{"compound": "Si", "space_group": "Fd-3m", "system": "ordered alloy with Bi on 1 of 16 Si sites, neutral Si15Bi cell of symmetry F-43m, in tension along [111], other stresses relaxed", "method": "DFT (r2SCAN)", "remark": "not checked against measurements; earlier instabilities weren't tested", "ideal tensile strength (first peak of the true stress) [GPa]": 15.7, "engineering tensile strain at the peak stress [%]": 16, "change in the ideal tensile strength from the pure host's [%]": -26.5}
{"compound": "Σ5 (210)[001] symmetric tilt grain boundary in fcc Cu", "system": "30-site bicrystal supercell, smallest width 3.6 Å, 12 Å between boundaries, stretched along the boundary normal at 0 K with lateral dimensions fixed, 450 eV energy cutoff", "method": "DFT (r2SCAN)", "remark": "not checked against measurements; usually a few % past an instability", "ideal tensile strength (the highest normal stress) [GPa]": 19.2}
{"compound": "HfO2", "space_group": "P21/c", "system": "baddeleyite structure, axes a < b < c, β = 100°, in tension along [010], other stresses relaxed", "method": "HSE06 on r2SCAN geometries", "remark": "the same calculation in r2SCAN missed its lab check", "ideal tensile strength (estimated at r2SCAN's peak strain) [GPa]": 26.6}
{"compound": "Σ3 (111)[1-10] symmetric tilt grain boundary in bcc Mo", "system": "30-site bicrystal supercell, smallest width 4.5 Å, 14 Å between boundaries, stretched along the boundary normal at 0 K with lateral dimensions fixed, 450 eV energy cutoff", "method": "DFT-PBEsol", "remark": "not checked against measurements; usually a few % past an instability", "ideal tensile strength (the highest normal stress) [GPa]": 39.5}
{"compound": "gallium mononitride", "space_group": "P63mc", "system": "wurtzite, [2-1-10] tension at a fixed hydrostatic pressure of 8 GPa, other stress components relaxed, stress and strain relative to the hydrostatic state", "method": "RPBE", "remark": "not checked against measurements", "ideal tensile strength (first peak of the true stress) [GPa]": 34.6, "engineering tensile strain at the peak stress [%]": 22.5}
{"compound": "GaAs", "space_group": "F-43m", "system": "ordered alloy with Cd on 1 of 8 Ga sites, neutral Ga7CdAs8 cell of symmetry F-43m, in tension along [111], other stresses relaxed", "method": "HSE06 on r2SCAN geometries", "remark": "not checked against measurements; a rough estimate, from a coarse k-mesh; earlier instabilities weren't tested", "ideal tensile strength (estimated at r2SCAN's peak strain) [GPa]": 11.6}